With HSE06 ΔSCF on r2SCAN+rVV10 geometries, we obtain for a C atom (in C6H15O3Si; bonded to 3 H and C; one of 3 alike) of the adsorbed product of the step O-H* + Si(OEt)4 → O-Si(OEt)3* + EtOH on amorphous InGaZnO4 with 6.9 OH per nm² (coverage 0.86 per nm²) (remark: not checked against measurements; one small patch, and a learned potential made the glass; the surface is metastable, as it has a lower form; the product may have lower forms) a core-level C 1s binding-energy shift (relative to C bonded to 3 H and C in gaseous Si(OEt)4) of -0.68 eV.